* yttrium aluminum garnet (Y3Al5O12), rhodium incorporated on the yttrium sublattice (Rh_Y): HSE06 hybrid DFT (remark: a further charge may be stable) lowest stable defect charge state -2 e
* ZrSiO4 (space group I41/amd), interstitial Pt: r2SCAN with HSE06 band edges (remark: a further charge may be stable; a lower state may be missing; a charge may not be stable; the carriers may be the host's own) lowest stable defect charge state -4 e
* magnesium aluminum oxide spinel (space group Fd-3m), interstitial nickel atom (Ni_i): DD-RSH-CAM (remark: a lower state may be missing; a charge may not be stable; this method missed its lab check) lowest stable defect charge state -2 e
* rhombohedral ordered PbZr0.5Ti0.5O3 (space group R3m), iron incorporated on the lead sublattice (Fe_Pb), at the 3a Wyckoff position with 9 O nearest neighbours, average distance 2.77 Å: HSE06 hybrid DFT (remark: a lower state may be missing; the carriers may be the host's own; a charge may not be stable; this method missed its lab check) lowest stable defect charge state -2 e
* InAlP2 (space group P-4m2), interstitial Ru: HSE06 hybrid DFT (remark: a lower state may be missing; a charge may not be stable; this method missed its lab check) lowest stable defect charge state -2 e
* cubic ordered Mg0.75Cd0.25Te (space group P-43m), interstitial tantalum atom (Ta_i), atomically ordered alloy: HSE06 hybrid DFT (remark: a lower state may be missing; this method missed its lab check) lowest stable defect charge state -1 e
* Si2CN4 (space group Aea2), Zn on C's site: DD-RSH-CAM (remark: a charge may not be stable; the carriers may be the host's own) lowest stable defect charge state -4 e
* monoclinic YAl3N4 (space group Cm), gold incorporated on the aluminum sublattice (Au_Al), ordered compound, not a random alloy, Wyckoff site 2a, 4 × N at d_avg = 1.96 Å: HSE06 hybrid DFT (remark: a further charge may be stable) lowest stable defect charge state -2 e
* triclinic ordered GeSe0.75S0.25 (space group P-1), iridium incorporated on the germanium sublattice (Ir_Ge), ordered alloy, Wyckoff position 2i with 1 S and 2 Se neighbors at an average distance of 2.53 Å: HSE06 hybrid DFT (remark: a charge may not be stable) lowest stable defect charge state -3 e
* cubic SrTiO3 (space group Pm-3m), Mo on Sr's site: r2SCAN with HSE06 band edges (remark: a further charge may be stable) lowest stable defect charge state 0.00 e
* zinc-blende gallium(III) phosphide, iridium incorporated on the gallium sublattice (Ir_Ga): DD-RSH-CAM lowest stable defect charge state -2 e
* rhombohedral barium titanium oxide (space group R3m), palladium incorporated on the titanium sublattice (Pd_Ti): r2SCAN with HSE06 band edges (remark: a charge may not be stable; a lower state may be missing; the carriers may be the host's own; a further charge may be stable) lowest stable defect charge state -4 e
* zinc-blende boron nitride, interstitial gold atom (Au_i): DD-RSH-CAM (remark: a lower state may be missing; a further charge may be stable; the guest may have taken a host atom's site; this method missed its lab check) lowest stable defect charge state -1 e
* cubic ordered In0.25Al0.75As (space group P-43m), interstitial tantalum atom (Ta_i), atomically ordered alloy: HSE06 hybrid DFT (remark: a lower state may be missing; a charge may not be stable; this method missed its lab check) lowest stable defect charge state -1 e
* cubic ordered Ga0.75Al0.25P (space group P-43m), interstitial chromium atom (Cr_i), atomically ordered alloy: HSE06 hybrid DFT (remark: a lower state may be missing; this method missed its lab check) lowest stable defect charge state 0.00 e
* zinc-blende InSb (space group F-43m), Bi on In's site: HSE06 hybrid DFT (remark: a further charge may be stable; this method missed its lab check) lowest stable defect charge state 0.00 e
* Al8SbAs7 (space group F-43m), Bi on Al's site, an ordered alloy, on the 16e site with 4 As neighbours at a mean 2.48 Å: HSE06 hybrid DFT lowest stable defect charge state 0.00 e
* cubic ordered In0.75Al0.25As (space group P-43m), niobium incorporated on the indium sublattice (Nb_In), atomically ordered alloy: HSE06 hybrid DFT lowest stable defect charge state 0.00 e
* orthorhombic ordered Mg0.5Zn0.5O (space group Pmc21), barium incorporated on the zinc sublattice (Ba_Zn), atomically ordered alloy: DD-RSH-CAM (remark: a further charge may be stable) lowest stable defect charge state 0.00 e
* monoclinic Al7BN8 (space group Cm), interstitial tantalum atom (Ta_i), atomically ordered alloy: HSE06 hybrid DFT (remark: a lower state may be missing; a charge may not be stable; the carriers may be the host's own; a further charge may be stable; this method missed its lab check) lowest stable defect charge state -2 e
* cubic Y2O3 (space group Ia-3), Fe on Y's site, on the 8a site with 6 O neighbours at a mean 2.28 Å: DD-RSH-CAM (remark: a charge may not be stable; the carriers may be the host's own; a further charge may be stable; this method missed its lab check) lowest stable defect charge state -2 e
* Ga7AlAs8 (space group F-43m), interstitial Pt, an ordered alloy: DD-RSH-CAM (remark: a lower state may be missing; a further charge may be stable; this method missed its lab check) lowest stable defect charge state 0.00 e
* corundum-type gallia, calcium incorporated on the gallium sublattice (Ca_Ga): DD-RSH-CAM (remark: a further charge may be stable; this method missed its lab check) lowest stable defect charge state -1 e
* wurtzite indium(III) nitride, silicon incorporated on the nitrogen sublattice (Si_N): r2SCAN with HSE06 band edges (remark: a further charge may be stable; this method missed its lab check) lowest stable defect charge state 0.00 e